compound	case	method	shortest nonbonded C···Si distance between adsorbate C and surface Si [angstrom]	largest Δr(C–O) upon adsorption [angstrom]
CO adsorbed on α-quartz SiO2(0001) with 9.7 geminal silanols per nm²	coverage 0.70 per nm², intact	r2SCAN+rVV10	3.58	-0.001